Computed values

Q: What does r²SCAN+rVV10 give for SiH3(NMe2) adsorbed on hydroxylated bixbyite In2O3(111), with 3.4 bridging OH per nm² (coverage 0.56 per nm², intact) (remark: a bond of the surface opens)?
A: The shortest bond from adsorbate N to surface In is 2.28 Å, the shortest bond from adsorbate H to surface In is 2.01 Å, the shortest bond from adsorbate Si to surface O is 1.79 Å, the largest change in Si-N bond length on adsorption is 0.237 Å, the largest change in Si-H bond length on adsorption is 0.121 Å and the largest change in C-N bond length on adsorption is 0.024 Å.